{"formula": "am-InGaZnO₄", "case": "O atom (bonded to 2 Ga and 1 Zn; 2.53 Å from the defect) at interstitial H (charge -1; as H on metal; nearest metals Ga at 1.7 Å, Zn at 1.7 Å, Zn at 2.8 Å, Ga at 3.1 Å and Zn at 3.2 Å)", "xc": "HSE06 on r²SCAN geometries", "remark": "such values missed their lab check; a learned potential made the glass; usually not the lowest form at this charge", "quadrupole coupling C_Q of ¹⁷O [MHz]": 6.52}